According to rev-vdW-DF2, H2 adsorbed on the mixed aluminum/scandium-terminated (111) face of Al3Sc already covered with 8.6 CH3 species per square nanometer (A = 1.16 nm²) has a d_H–H of the adsorbed species of 0.75 angstrom.